| crystal | space group | theory | remark | calculated band gap [eV] |
|---|---|---|---|---|
| orthorhombic Rb2VCl3F | Immm | PBE0-1/3 | not the ground state | 5.30 |
| cubic Nb3Hg | Pm-3n | WC | - | 0.00 |
| low-pressure Mg3BN3 | - | HSE06 | - | 2.51 |
| orthorhombic ordered LaZn0.5Cd0.5 | Pmm2 | r2SCAN+rVV10 | - | 0.00 |
| BePb2SnTe4 | P2/m | HSE06 | - | 0.00 |
| orthorhombic BaYAgS2Se | Cmcm | HSE06 | - | 2.35 |
| orthorhombic NbNi2 | Immm | r2SCAN+rVV10 | - | 0.00 |
| orthorhombic ordered Mo0.5W0.5O3 | Cmm2 | HSE06 | - | 2.52 |